Simulation summary

Compound	Space group	Case	Method	Remark	Result
amorphous SiO2 with 4.1 OH/nm²	-	reaction [C4H9O3P]H* + RuCp2 → [C4H9O3P]Ru(C5H5)* + CpH (RuCp2 = bis(cyclopentadienyl)ruthenium) at a full inhibitor layer of butylphosphonic acid (bound by BuPO3H2 + OH* → PC4H10O3* + H2O; 3.4 per nm²), supercell area of 1.45 nm²	r²SCAN+rVV10	one patch of a glass that a learned potential made; the slab has a lower form	Bader partial charge on the reacting H atom in the transition-state structure 0.54 e; Bader partial charge on the reacting O atom in the transition-state structure -1.45 e; Bader partial charge on the reacting Ru atom in the transition-state structure 0.85 e; Bader partial charge on the reacting C atom in the transition-state structure -0.22 e
melt-quenched amorphous InGaZnO4 (quench rate 3 K/ps)	-	Ga atom (bonded to 4 O; 3.68 Å from the defect) at an O vacancy holding one H (charge +1; as H on metal; the missing O was bonded to 2 In, 1 Ga and 1 Zn; nearest metals Ga at 1.6 Å, Zn at 2.0 Å, In at 2.2 Å, In at 2.6 Å and Zn at 3.3 Å)	LAK on r²SCAN geometries	such values missed their lab check; a learned potential made the glass	nuclear quadrupole coupling constant C_Q of ⁷¹Ga -18.2 MHz
conversion of Si3H8* + Br* to SiH3SiH2SiH2* + HBr* on the Si termination of C49-TiSi2(021) (cell axes a < c < b)	-	-	optB88-vdW//rev-vdW-DF2	not checked against measurements; an adsorbate has partly split	energy change of the surface reaction, each species adsorbed on its own 0.87 eV
O-loss channel forming V(NH2)3⁻ in DEA to gaseous VO(NH2)3	-	-	r²SCAN-D4//ωB97X-D3(BJ)	not checked against measurements	E_th (thermochemical, 0 K) 6.50 eV
clean Ir(111) surface after uptake of 1.3 Br atoms/nm²	-	reaction Br(g) → Br(surface), cell area 0.76 nm²	rev-vdW-DF2//r²SCAN+rVV10	r2SCAN+rVV10 missed its lab check	mean ΔE_rxn from zero up to this coverage -3.05 eV
dissociation of SiHI* into SiH* and I* on the Si-terminated TiSi(210) surface (lattice parameters b < c < a)	-	-	r²SCAN+rVV10//rev-vdW-DF2	the same calculation in rev-vdW-DF2 missed its lab check; the saddle has no imaginary mode on a rigid slab	E_a from the adsorbed reactant 0.27 eV
Mo(110) with adsorbed CH3NH	-	-	rev-vdW-DF2	-	net adsorbate charge (Bader partitioning of the electron density) -0.50 e; Δφ on adsorption at 1.12 nm² per adsorbate -0.45 eV; highest-frequency harmonic mode of the adsorbate 3314 1/cm
amorphous HfO2 with 6.7 OH per nm²	-	reaction O-[C4H12NSi]* + HfCp(NMe2)3 → O-Hf(C5H5)(NMe2)2* + [C4H12NSi]NMe2 (HfCp(NMe2)3 = (cyclopentadienyl)tris(dimethylamido)hafnium) at a full inhibitor layer of bis(dimethylamino)dimethylsilane (bound by SiMe2(NMe2)2 + H* → SiC4H12N* + C2H7N; 1.7 per nm²), 1.19 nm² cell	ωB97M-V//r²SCAN+rVV10	not checked against measurements; a higher saddle may lie on the way; an unconfirmed saddle; one patch of a glass that a learned potential made; other bonds change too	E_TS relative to the separated reactants 0.97 eV; E_TS − E_IS, with the adsorbed state as initial state (IS) 1.90 eV
hydrogen interstitial (H_i) in amorphous In-Zn oxide with In:Zn = 1:2	-	site-averaged, Fermi level at the conduction band minimum (n-type limit), ½H2 reference	DFT-HSE06	a learned potential made the glass; not checked against measurements	formation energy in charge state +1 -0.98 eV
clean Al(100) surface after uptake of 3.1 F atoms/nm²	-	reaction 1/2 F2(g) → F(surface), cell area 1.27 nm²	RPBE//r²SCAN+rVV10	r2SCAN+rVV10 missed its lab check; a rebuilt layer, which a real surface needn't reach	mean ΔE_rxn from zero up to this coverage -4.13 eV; average reaction energy from 0.8 per nm² to this coverage -4.23 eV
zinc-blende AlAs	F-43m	N on As's site, neutral, 1e20 defects/cm³	r²SCAN + T-matrix and Boltzmann transport	this method missed its lab check	average inverse phonon lifetime due to defects at 0.5 THz 0.013 ns⁻¹; average inverse phonon lifetime due to defects at 1 THz 0.25 ns⁻¹; average inverse phonon lifetime due to defects at 1.5 THz 1.6 ns⁻¹; average inverse phonon lifetime due to defects at 2 THz 6.9 ns⁻¹; average inverse phonon lifetime due to defects at 3 THz 50 ns⁻¹; average inverse phonon lifetime due to defects at 4 THz 110 ns⁻¹
the gas-phase silylation Rh(cod)Cp + SiH4 → Rh(SiH3)(cod) + CpH	-	cod: 1,5-cyclooctadiene	PW6B95-D3(BJ)//ωB97X-D3(BJ)	not checked against measurements	298 K reaction enthalpy 169.1 kJ/mol